iridium adatom on Ir(111) with preadsorbed oxygen at an areal density of 3.9 O atoms/nm², 1.03 nm² of surface per periodic cell by optB88-vdW//rev-vdW-DF2 (remark: the same calculation in rev-vdW-DF2 missed its lab check on clean surfaces) -> ΔEf (reference: Ir(s)) 1.16 eV, E_ads − E_ads(clean surface), positive if weaker -0.58 eV